Computed values

Calculations on the Zn_Mg defect in MgTiFe4 (space group F-43m) (on 1 of 4 sublattice sites) with r2SCAN+rVV10 (remark: doubtful) yield a density of states within about 0.4 eV of the Fermi level of 0.779 states/eV per atom, a spin polarisation near the Fermi level of -46.93 %, a net spin moment of the cell of 30.23 μB and a largest spin moment on one atom of 2.517 μB.

With HSE06 hybrid DFT, we obtain for the Va_Ta^{0} defect (site 1 of 3) in Ta3Nb3AsP5 (space group Cm) (pure-element reservoirs, 36-atom supercell) (remark: doubtful: it includes the strain energy of another functional's geometry) a formation energy of 4.8 eV.

Calculations on the K_Ca defect in CaAgAsO4 (space group I-4) (on 1 of 4 sublattice sites) with vdW-DF-cx (remark: doubtful: it includes the strain energy of another functional's geometry) yield a substitution energy of 3.2 eV.

Calculations on a neutral Cr-on-Ru antisite in Cr2Ru (space group Fd-3m) (24-atom cell, Cr-rich) with PET-OMat-S (machine-learned potential) yield a formation energy of 0.8 eV.

With mBEEF, we obtain for Ti2B (space group C2/m) a volume of 13 Å³/atom.

With B1WC, we obtain for CuAsO2 (space group C2) a theoretical band gap of 3.2 eV.

Calculations on Ta8AgAu3 (space group P1) with HSE06 hybrid DFT yield a theoretical band gap of 0.0 eV.

With r2SCAN meta-GGA, we obtain for Ir2PtNiAl4 (space group P4mm) a density of states within about 0.2 eV of the Fermi level of 0.243 states/eV per atom.